[rev-vdW-DF2] the reaction SiOC(CH3)(CHC(CH3)(O))* → acac* + Si* on Ni/Si-terminated NiSi(010) (axes b < a < c), acac: acetylacetonate (remark: not checked against measurements): energy change of the surface reaction, each species adsorbed on its own = -0.51 eV
[r2SCAN+rVV10//rev-vdW-DF2] the reaction cyclo[C(CHCH3)CHCHCHCHCH]* + O* → cyclo[C(CHCH2)CHCHCHCHCH]* + OH* on Ru(10-11) (remark: not checked against measurements): energy change of the surface reaction, each species adsorbed on its own = -0.06 eV
[RPBE//r2SCAN+rVV10] a-SiO2 with a free-OH surface coverage of 1.4 groups/nm², etch step (*O)2SiF2 + HF(g) + HF(g) → (*O)SiF3 + *OH + HF(g) (HF breaking the Si-O back bond, with a second HF as the proton's relay; once the site has reacted with 1 HF), cleavage of the 1.60 Å bond of the Si initially coordinated by F at 1.58 and 1.58 Å and O at 1.59 and 1.60 Å, cell area 1.45 nm² (remark: not checked against measurements; one patch of a glass that a learned potential made; one site of one small amorphous model; the surface is metastable, as it has a lower form): overall reaction energy (isolated reactants to isolated products) = -0.12 eV, reaction energy ΔE at the most favourable site found (isolated reactants to isolated products) = -0.58 eV, reaction energy before product desorption (relative to isolated reactants) = -0.25 eV
[RPBE//r2SCAN+rVV10] otherwise bare Si(001)-2×1 surface with rebonded SB-type steps, reaction Cl* + H* → HCl(g) (recombinative desorption) at the two atoms of the upper terrace's last dimer (Si-Cl and Si-H), in-plane supercell area 4.73 nm² (remark: not checked against measurements; other bonds change too; the steps were kept buckled, though a level form with spins is lower in some methods): E_rxn to fully separated products = 2.28 eV
[r2SCAN+rVV10] clean molybdenum (110) surface, reaction MoO2Cl2 → MoO2Cl* + Cl* at a full inhibitor layer of (dimethylamino)trimethylsilane (bound by SiMe3(NMe2) → SiC5H14N* + ½ H2; 2.0 per nm²), less one molecule per cell,, in-plane cell area 1.54 nm² (remark: not checked against measurements): final-state energy with products adsorbed, relative to reactants at infinite separation = -5.44 eV
[RPBE//rev-vdW-DF2] reaction TiCp(NH)* → Ti(NH)* + (Cp)* on N/Ti-terminated TiN(100) (remark: this method puts whole depositions too far uphill): energy change of the surface reaction, each species adsorbed on its own = 2.28 eV
[optB88-vdW//rev-vdW-DF2] the reaction Ta(NH3)F2* → Ta(NH2)F2* + H* on N-terminated ε-TaN(10-11) (remark: this method puts whole depositions too far uphill): energy change of the surface reaction, each species adsorbed on its own = -1.42 eV
[r2SCAN+rVV10//rev-vdW-DF2] NH3* + Cl* → NH2* + HCl* on Rh(111) (6.0 Cl/nm² precoverage), slab cell with a surface area of 1.01 nm² (remark: not checked against measurements; the slab's lower magnetic state isn't used): energy change of the surface reaction, each species adsorbed on its own = 1.48 eV
[RPBE//rev-vdW-DF2] dissociation of adsorbed CH2CHCH into adsorbed CH2CHC and an adsorbed H atom on Si-terminated PtSi(011) (axes b < a < c) (remark: not checked against measurements): energy change of the surface reaction, each species adsorbed on its own = 1.17 eV
[optB88-vdW//rev-vdW-DF2] the reaction AlH* → Al* + H* on Al-terminated γ-TiAl(110) (remark: this method puts whole depositions too far uphill): energy change of the surface reaction, each species adsorbed on its own = 0.19 eV
[HSE06-D3(BJ)//r2SCAN+rVV10] H-covered AlN(0001), reaction Mg(C5H5)2(g) + H* → MgC5H5* + C5H6(g) (exchange with a surface group; the molecule's C atom bonds to the surface group's H atom, and the rest of the molecule stays on the surface) at a surface Al atom, H on three top atoms in four, 1.00 nm² cell (remark: not checked against measurements; other bonds change too; the product isn't quite the equation's): reaction energy ΔE, separated reactants → separated products = 0.83 eV, desorption energy of the gaseous product = 3.94 eV
[r2SCAN+rVV10//rev-vdW-DF2] elementary step SiH(CH3)2* + * → SiHCH3* + CH3* on Ni(111) (remark: not checked against measurements): energy change of the surface reaction, each species adsorbed on its own = -0.04 eV